SeOF$_{2}$ (space group #11), at p = 3 GPa by HSE06+D3 => cell length a 3.909 Å, lattice parameter b 6.996 Å, cell length c 4.420 Å, calculated density 3.899 g/cm3, mean nearest-neighbour distance 1.668 Å, minimum first-shell coordination distance d$_{min}$ of F 1.757 Å
Y$_{5}$Ta$_{2}$O$_{12}$ (space group #12) by DFT-r2SCAN => V/N 13.4 Å³ per atom